Computed values

LAK on r2SCAN geometries gives a Ga atom (bonded to 4 O at 1.82 to 1.90 Å) in a-Ga-Zn-O (cation ratio Ga:Zn = 5:1) (defect-free, quenched sample 6) (remark: such values missed their lab check; a learned potential made the glass) a quadrupole interaction constant C_Q of the ⁷¹Ga nucleus of -13.4 MHz. LAK on r2SCAN geometries gives a Ga atom (bonded to 5 O at 1.86 to 2.04 Å) in amorphous Ga₂O₃ (defect-free, quenched sample 8) (remark: such values missed their lab check; a learned potential made the glass; the sign means little, as η is near 1) a quadrupole interaction constant C_Q of the ⁷¹Ga nucleus of -8.3 MHz. LAK on r2SCAN geometries gives a Ga atom (bonded to 4 O at 1.82 to 1.88 Å) (the 3rd highest in coupling of 3 such) in amorphous indium gallium zinc oxide with an atomic ratio of In:Ga:Zn = 1:4:1 (defect-free, quenched sample 3) (remark: such values missed their lab check; a learned potential made the glass) a quadrupole interaction constant C_Q of the ⁷¹Ga nucleus of 11.8 MHz. r2SCAN gives a Ga atom (bonded to 6 O; 3.62 Å from the defect) at interstitial H (charge -1; as H on metal; nearest metals In at 1.8 Å, In at 2.1 Å, Ga at 2.7 Å, In at 3.2 Å and Ga at 3.4 Å) in a-In-Ga-O (cation ratio In:Ga = 1:1) (remark: such values missed their lab check; a learned potential made the glass; usually not the lowest form at this charge; includes a lasting rearrangement of the glass) a quadrupole interaction constant C_Q of the ⁷¹Ga nucleus of -13.2 MHz and an electric field gradient asymmetry parameter of 0.65.